Simulation summary

- FeF3 [R-3]: r²SCAN+U+rVV10 shifted to the HSE06 gap optical absorption edge at 1 μm⁻¹ (direct transitions only) 5.18 eV, theoretical excess of the optical onset over the energy gap 0.01 eV, optical absorption edge at 10 μm⁻¹ (direct transitions only) 5.26 eV, direct absorption coefficient at 589 nm 0.00 per μm, maximum theoretical PV efficiency for a 0.5-micrometer-thick absorber (direct absorption only) 0.0 %